DFT results

At the r2SCAN level, a two-dimensional (2D) nanosheet of GeSSe (remark: doubtful) shows an ionization potential (IP) of 6.34 eV.

According to HSE06, HfSiC$_2$ [P3m1] has a calculated E$_g$^dir of 1.417 eV.